Simulation summary

1. ordered In₁.₅Al₀.₅O₃ (R3): DFT (PBE) unit-cell parameter a 5.387 Å, unit cell dimension c 14.24 Å, ρ_calc 6.504 g cm⁻³, average nearest-neighbour interatomic distance 2.014 Å
2. Sr2NbZrO6 (P4/mmm), at 2 GPa: DFT (PBEsol) unit-cell parameter a 4.059 Å, unit cell dimension c 8.134 Å, ρ_calc 5.644 g cm⁻³, average nearest-neighbour interatomic distance 2.185 Å, average distance from the Zr site to its 6 nearest neighbors 2.045 Å
3. K₆Si₂O₇ (P2₁/c), +1.5% biaxial strain in the (100) plane: vdW-DF2 computed E_g 3.44 eV
4. CdHgS2 (P-4m2): MACE-MPA-0 (machine-learned potential) (remark: without LO-TO splitting) maximum zone-center phonon frequency (no LO-TO splitting) 255 cm^-1
5. SnIn₅ (R32): DFT (PBEsol) (remark: without LO-TO splitting) maximum zone-center phonon frequency (no LO-TO splitting) 118 cm^-1
6. LiHgB2C2 (P-3m1): rVV10 DOS near E_F (about ±0.2 eV) 0.238 states/eV per atom
7. CSi₃ (P3m1): PET-MAD-S 1.6 (machine-learned potential) V/N 14.5 Å³ per atom
8. ZrMo3C2N2 (P-3m1): PET-OMAD-S (machine-learned potential) compression modulus 297 GPa